r2SCAN+rVV10 gives an antipolar o-ZrO<sub>2</sub> (100) film (Pbca, freestanding, 6 cation layers thick) (indexed on a 10.1 × 5.3 × 5.1 Å cell, with 1 × (3 O replaced by 2 N) on each face per 27 Å² cell) (remark: not checked against measurements) a surface stress f<sub>xx</sub> (x along the 5.08 Å cell edge, tensile > 0) of -5.46 N/m, a surface stress component perpendicular to the 5.08 Å axis (positive in tension) of -4.28 N/m and a shear surface stress along the 5.08 Å cell edge (absolute value) of 2.94 N/m.